Calculations on fergusonite LuNbO4 (space group C2/c) with DFT (PBEsol) yield a volume of 11.7 Å³ per atom.

With hybrid DFT (HSE06), we obtain for BaSrMgZnN (space group Pmmm) a formation energy of -0.23 eV per atom.

Calculations on Rh2Ga2Ge (10-10) (space group P-3m1) (film 14.3 angstroms in thickness) with r2SCAN+D3(BJ)-ATM yield a work function of 4.56 eV.

Calculations on ZrNiCuZn (space group F-43m) with DFT (LDA) yield a density of states within about 0.4 eV of the Fermi level of 0.697 states/eV per atom.